Simulation summary

Sr2Rh4ZnGa3 in C222, Sn substituting for Ga (4-fold site), 1 in 9 | r2SCAN meta-GGA | lattice parameter a 6.191 Å | b-axis lattice constant 6.186 Å | unit cell dimension c 10.02 Å | doped-site bond distance d_avg, averaged over the 4 nearest neighbours 2.631 Å | relative change in volume per atom 1.397 %
cubic Al2CTa3 in P4132, cubic, rhodium dopant on an aluminum site (Rh_Al), 1 in 8 | r2SCAN meta-GGA | lattice parameter a 7.055 Å | doped-site bond distance d_avg, averaged over the 12 nearest neighbours 2.845 Å | relative change in volume per atom -0.147 %
tetragonal B2Co9Ge4 in I-42m, tetragonal | r2SCAN meta-GGA | lattice parameter a 8.666 Å | unit cell dimension c 4.270 Å
orthorhombic Sn2SrTe3 in Pmc21, orthorhombic, germanium dopant on a tin site (Ge_Sn) (6-fold site), 1 in 8 | r2SCAN meta-GGA | lattice parameter a 4.339 Å | b-axis lattice constant 11.80 Å | unit cell dimension c 7.980 Å | doped-site bond distance d_avg, averaged over the 6 nearest neighbours 3.194 Å | relative change in volume per atom -1.015 %
A15 Mo3Pt, arsenic dopant on a platinum site (As_Pt), 25% As | r2SCAN meta-GGA | lattice parameter a 4.973 Å | doped-site bond distance d_avg, averaged over the 12 nearest neighbours 2.759 Å | relative change in volume per atom -0.740 %
Au9CuIn2 in P4/mmm | r2SCAN meta-GGA | lattice parameter a 4.141 Å | unit cell dimension c 12.34 Å
Zr8C4O in P-4m2, B substituting for C (site 3 of 3), 1 in 8 | r2SCAN meta-GGA | lattice parameter a 4.648 Å | unit cell dimension c 9.613 Å | doped-site bond distance d_avg, averaged over the 6 nearest neighbours 2.344 Å | relative change in volume per atom 0.836 %
trigonal ordered Ga0.5Al1.5BAs3 in P3m1, trigonal | r2SCAN meta-GGA | lattice parameter a 3.815 Å | unit cell dimension c 18.84 Å
Fe3GeSn, (10-11) thin film, about 8 Å thick (on the ordered crystal's own axes) | GGA-PBEsol | lattice parameter a 5.022 Å | b-axis lattice constant 13.51 Å | nearest-neighbor distance averaged over all atoms 2.447 Å | vertical distance between the top and bottom atoms 7.458 Å
hexagonal Ni2Si3 in P63/mmc, hexagonal | r2SCAN meta-GGA | lattice parameter a 3.655 Å | unit cell dimension c 11.08 Å
W2Se3Te in Pmm2, Bi substituting for Te, 1 in 4 | r²SCAN+rVV10 | lattice parameter a 3.332 Å | b-axis lattice constant 13.68 Å | unit cell dimension c 5.812 Å | doped-site bond distance d_avg, averaged over the 3 nearest neighbours 2.869 Å | relative change in volume per atom 0.442 %
α-molybdenum diboride, selenium dopant on a boron site (Se_B), 2.78% Se | r2SCAN meta-GGA | lattice parameter a 3.082 Å | unit cell dimension c 3.316 Å | doped-site bond distance d_avg, averaged over the 3 nearest neighbours 2.002 Å | relative change in volume per atom 4.115 %
inverse Heusler Mn2RuSn in F-43m, Ge substituting for Sn, 1 in 8 | r2SCAN meta-GGA (remark: doubtful: the run may have ended in a false, metastable or unconverged electronic or spin state) | lattice parameter a 6.283 Å | doped-site bond distance d_avg, averaged over the 8 nearest neighbours 2.616 Å | relative change in volume per atom -1.258 %
trigonal FeKMo2O8 in P-3m1, trigonal | r2SCAN meta-GGA | lattice parameter a 5.685 Å | unit cell dimension c 7.056 Å
K2InBiBr6 in R3, Zn substituting for In, 1 in 4 | r2SCAN meta-GGA | lattice parameter a 7.982 Å | unit cell dimension c 20.39 Å | doped-site bond distance d_avg, averaged over the 6 nearest neighbours 2.860 Å | relative change in volume per atom -4.085 %
monoclinic MnO6Y2Zn in C2/m, monoclinic, vanadium dopant on a manganese site, 1 in 4 | HSE06 hybrid DFT | lattice parameter a 9.361 Å | b-axis lattice constant 5.336 Å | unit cell dimension c 5.357 Å | doped-site bond distance d_avg, averaged over the 6 nearest neighbours 1.912 Å | relative change in volume per atom 0.731 %